Calculated properties

Task: estimate the PBEsol result for Si substituting for N in ScN (I4/mmm) (under -1% of biaxial strain in the (001) plane, 1 in 16).
Answer: unit-cell edge length a 3.126 Å, lattice constant c 4.597 Å, mean dopant-site bond length (CN = 6) 2.402 Å and atomic volume change ΔΩ/Ω0 2.175 %